Simulation summary

crystal  symmetry  case  theory  remark  result
mitrofanovite Pt3Te4 (11-20) surface  -  4.0 Å thick film  r2SCAN meta-GGA  -  density of states within about 0.2 eV of the Fermi level 0.647 states/eV per atom
Ti2WRh (110) surface  No. 123  4.4 Å thick film  HSE06 hybrid DFT  -  density of states within about 0.2 eV of the Fermi level 0.774 states/eV per atom
MgRu2Al3  No. 123  -  DFT (PBEsol)  -  density of states within about 0.2 eV of the Fermi level 0.220 states/eV per atom; shear modulus (Hill average) 84.95 GPa; Young's modulus (Hill average) 207.3 GPa; elastic constant C11 273.5 GPa; elastic constant C12 94.96 GPa; elastic constant C13 82.84 GPa
CaYS2 (11-20) surface  No. 194  9.7 Å thick film  DFT-LDA  -  density of states within about 0.2 eV of the Fermi level 0.578 states/eV per atom
MnPt2Ni9  -  slab model of the (0001) surface, approximately 12 Å thick, {111} in cubic notation  HSE06 hybrid DFT  -  density of states within about 0.2 eV of the Fermi level 0.253 states/eV per atom; spin polarisation near the Fermi level -11.57 %; largest spin moment on one atom 3.917 μB
WRuNi2  No. 139  -  DFT (PBEsol)  -  density of states within about 0.2 eV of the Fermi level 1.076 states/eV per atom; mean Fermi velocity 2.492 10⁵ m/s
Nb2Au  -  slab model of the (100) surface, ~8 Å thick  DFT (PBEsol)  doubtful: the average over energy may be far from the value at the Fermi level itself, and can even change the other way  density of states within about 0.2 eV of the Fermi level 0.802 states/eV per atom
Fe2PtNi4 (010) surface  No. 8  3.9 Å thick film  r2SCAN meta-GGA  -  density of states within about 0.2 eV of the Fermi level 0.644 states/eV per atom; spin polarisation near the Fermi level -54.72 %; largest spin moment on one atom 3.289 μB